Calculated properties

diamond cubic elemental silicon (space group Fd-3m), Ga substitutional next to the Fe interstitial (Ga_{Si}–Fe_{i}), net magnetization 4 μB (q = +1), 3 μB (q = 0) by hybrid DFT (HSE06) (remark: the carrier changes its orbital on the way; such barriers missed their lab check, and real ones can be far lower) => Eb (Marcus), electron capture, q = +1 2.09 eV, activation barrier for capture of a hole at charge 0, Marcus model 0.07 eV
4H-carborundum (space group P63mc), C-on-Si antisite defect next to Cl replacing C (C_{Si}–Cl_{C}), h site of C, k site of Si, net magnetization 1 μB in the +2 charge state and 0 μB in the +1 charge state, +2 charge state in a metastable structure by hybrid DFT (HSE06) (remark: other motions may carry the capture; such barriers missed their lab check, and real ones can be far lower) => Eb (Marcus), electron capture, q = +2 0.18 eV
monoclinic HfO2 (space group P21/c), vacancy of O next to a vacancy of O, on the O site with 3 Hf neighbours at a mean 2.08 Å and the O site with 3 Hf neighbours at a mean 2.08 Å, net spin 1 μB at charge +3 and 0 μB at charge +2 by HISS (remark: the pair isn't bound at some charges; such barriers missed their lab check, and real ones can be far lower) => Eb (Marcus), electron capture, q = +3 0.65 eV
α-quartz SiO2 (space group P3221), Mg on Si's site next to a vacancy of O, net spin 0 μB at charge 0 and 1 μB at charge -1, in a metastable form at charge -1 by DD-r2SCAN (remark: other motions may carry the capture; one vibration describes it poorly; from an extrapolated curve; such barriers missed their lab check, and real ones can be far lower) => activation barrier for capture of a hole at charge -1, Marcus model 0.78 eV
beta-gallia (space group C2/m), N replacing O next to the H interstitial (N_{O}–H_{i}), 3-coordinate O site, mean O–Ga bond length 1.87 Å, spin-only moments 1 μB (charge +1) and 0 μB (charge 0), charge +1 in a higher-lying local minimum by HISS (remark: one charge is never the lowest (negative U); from an extrapolated curve; such barriers missed their lab check, and real ones can be far lower) => Eb (Marcus), electron capture, q = +1 1.06 eV
α-Al2O3 (space group R-3c), Au on Al's site, net spin 2 μB at charge 0 and 1 μB at charge -1 by hybrid DFT (HSE06) (remark: the carrier changes its orbital on the way; such barriers missed their lab check, and real ones can be far lower) => Eb (Marcus), electron capture, q = 0 1.67 eV, Eb,p (classical, CC diagram, q = -1 before capture) 1.31 eV, activation barrier for capture of a hole at charge -1, Marcus model 0.94 eV
monoclinic zirconium oxide, Ir replacing Zr (Ir_{Zr}), net magnetization 1 μB (q = -4), 0 μB (q = -5) by DFT (r2SCAN) (remark: it has rearranged away from the named sites; one charge is never the lowest (negative U); the host also self-traps holes; such barriers missed their lab check, and real ones can be far lower) => activation barrier for capture of a hole at charge -5, Marcus model 1.77 eV
hafnium zirconate (space group Pc), Au replacing Hf (Au_{Hf}), total magnetization (μB): 1 for q = -4, 0 for q = -5, metastable minimum for q = -4 by DD-r2SCAN (remark: one charge is never the lowest (negative U); it has rearranged away from the named sites; an unsure charge correction; the host also self-traps holes; such barriers missed their lab check, and real ones can be far lower) => activation barrier for capture of a hole at charge -5, Marcus model 1.91 eV